Calculated properties

Formula  Space group  System  Functional  Remark  Defect formation energy [eV]
rhombohedral COTi2  R-3m, No. 166  neutral C_i center, 28 atoms per supercell, pure elements as reference  PBE  doubtful: it includes the strain energy of another functional's geometry  4.92
orthorhombic KLaO6Ti2  Amm2, No. 38  neutral v_Ti center, 40 atoms per supercell, pure elements as reference  PBEsol  -  14.78
orthorhombic ordered Ge0.25Si0.75O2  Cmmm, No. 65  neutral v_O center (site 3 of 3), 24 atoms per supercell, pure elements as reference  AM05  doubtful: it includes the strain energy of another functional's geometry  4.54
cubic C4Ta3Zr  Pm-3m, No. 221  neutral v_C center (next to 4 Ta and 2 Zr), 32 atoms per supercell, pure elements as reference  PBEsol  -  0.60
rock-salt lead sulfide  -  neutral Pb_S center, 32-atom supercell, S-rich conditions  PBE  doubtful  3.80
trigonal As2Ga2InSb  P3m1, No. 156  neutral H_i center, 24 atoms per supercell, pure elements as reference  PBEsol  -  1.17
tetragonal BaNi2P4  -  neutral v_Ni center, 28 atoms per supercell, pure elements as reference  PBEsol  -  1.72
monoclinic As2GaIn3Sb2  Pm, No. 6  neutral v_In center (site 2 of 3), 32 atoms per supercell, pure elements as reference  LAK  doubtful: it includes the strain energy of another functional's geometry  1.26